First-principles data

OH-terminated α-cristobalite SiO$_2$(101) with 4.9 single Si-OH groups per nm², loss peak (mostly the O-H stretch of hydrogen-bonded OH bonded to Si; the lower in wavenumber of 2 such) in the infrared difference spectrum (after less before, reacting groups only, field normal to the surface, 20 cm-1 line width) of the step Ge-O-H* + Hf(NMe2)4 → Ge-O-Hf(NMe2)3* + HNMe2 (earlier: GeCl4 binds at O-H and loses Cl as HCl, then H2O replaces the grafted group's Cl with OH, releasing HCl (three times)), slab model with a cell area of 1.6 nm²; r²SCAN+rVV10 (remark: not checked against measurements; the product may have lower forms); magnitude of the negative IR difference peak per cell, as the intensity of one line of equal height 97 km/mol